First-principles data

We ran optB86b-vdW on r²SCAN geometries on interstitial Rh in NiSi (space group Pnma) (remark: not checked against measurements; it pushes an atom of Ni off its site) and found that its Rh defect formation energy (reference: elemental bulk Rh) is 0.14 eV.

When cadmium diffusion via vacancies in Ta (space group Im-3m) (substitutional on the Ta site, paired with V_Ta) is calculated with RPBE on r²SCAN geometries (remark: the same calculation in r2SCAN missed its lab check on differences between solutes), the activation energy of diffusion with equilibrium vacancies is 3.55 eV and the extrinsic diffusion activation energy (fixed vacancy concentration) is 0.61 eV.

When the reaction Si-H* + Zr(NMe2)4 → Si-Zr(NMe2)3* + HNMe2 (ligand exchange on a hydrogen-ended surface) on Si(111), with one H on each top Si atom (1.15 nm² cell) is calculated with r²SCAN+rVV10, the vibrational zero-point contribution to the energy barrier from the adsorbed state is -0.04 eV, the ΔE_ZPE of the TS, referenced to infinitely separated reactants is -0.04 eV, the ZPE correction to E_ads (before reaction) is 0.00 eV and the zero-point contribution to the reaction energy, with reactants and products each at infinite separation is 0.10 eV.

When a vacuum-separated Hf0.5Zr0.5O2 (011) slab containing 8 cation planes and constructed from the non-centrosymmetric orthorhombic structure (space group Pca2_1) (polar axis: c, ordering: alternate Hf and Zr planes, adsorbate loading per face: 3 H2O per 37 Å²) is calculated with r²SCAN+rVV10 (remark: this method missed its lab check; includes the effect of the field from its faces' net charge; the bare film is only metastable), the ΔE_ads per H2O vs. the bare slab (exothermic if negative) is -1.543 eV.